Simulation summary

Task: estimate the r2SCAN result for B on Si's site next to C on N's site in β-Si3N4 in P63/m (charge +2, C1 symmetry, local vibrational mode: the highest of 3, mainly a stretch of N-C).
Answer: isotope shift of the harmonic wavenumber (¹³C in place of ¹²C at the defect's C) -28.3 cm-1 and isotope shift of the harmonic wavenumber (¹⁵N in place of ¹⁴N at an N 1.34 Å from the defect's C) -18.3 cm-1